DFT results

| Crystal | Space group | Case | Theory | Defect formation energy [eV] |
|---|---|---|---|---|
| cubic YN (yttrium mononitride) | F-43m | neutral vacant Y site (Va_Y), yttrium-rich, 32 atoms/cell | SevenNet-0 (machine-learned potential) | 7.76 |